Calculated properties

AlV2O4 [I41/amd] by HSE06 → calculated energy band gap 0.00 eV
orthorhombic Mg₆Rh₅Ir intermetallic [Immm, No. 71] by r2SCAN → Re εr at 633 nm wavelength -6.5, absorptive part ε2 of the complex permittivity for 633 nm light 9.6
orthorhombic Sc₈RuBi₂ intermetallic [Immm, No. 71] by r2SCAN → nearest-neighbour Sc–Ru distance 2.52 Å, minimum Sc–Sc interatomic distance 3.11 Å, nearest-neighbour Sc–Bi distance 3.16 Å
BaCu2S2 [Fddd] by r2SCAN → energy above the convex hull 57 meV atom⁻¹, crystal binding energy relative to isolated atoms 4.22 eV atom⁻¹, ρ 5.45 g cm⁻³
Y2Ir7 [R-3m] by r2SCAN → hyperbolic window width 0.00 eV, mean ε2 over 800–2500 nm (interband only, no Drude term) 65
orthorhombic calcium manganese protactinium oxide (CaMnPa₂O₈) [Cmmm, No. 65] by HSE06 → calculated direct band gap 2.99 eV, calculated band gap including spin-orbit coupling 2.85 eV
orthorhombic niobium molybdenum silicide (Nb₂Mo₄Si₅) [Ibam, No. 72] by r2SCAN → mean ε2 over 800–2500 nm (interband only, no Drude term) 44
Ba2La3Sn4 [P21/c] by r2SCAN → D(EF) 0.25 per eV per atom
orthorhombic BeGeN₂ [Pna2₁, No. 33] by r2SCAN → electron effective mass along the c axis 0.33 m₀, electron effective mass along b 0.38 m₀, electron effective mass along the a axis 0.42 m₀
La3YFe4O12 [Pm] by r2SCAN+U → single-crystal elastic constant C44 103 GPa, single-crystal elastic constant C55 77.9 GPa, single-crystal elastic constant C66 91.3 GPa, single-crystal elastic constant C15 5.4 GPa, single-crystal elastic constant C25 -0.9 GPa, single-crystal elastic constant C35 1.1 GPa
tetragonal cerium rhodium germanide (CeRhGe₃) [I4mm, No. 107] by r2SCAN → Vzz at the Rh nucleus -3.52 ×10²¹ V/m², asymmetry parameter η of the Rh EFG tensor 0.00
monoclinic aluminum tantalum sulfide (AlTaS₄) [P2/m, No. 10] by r2SCAN+rVV10 → bulk modulus B0 40 GPa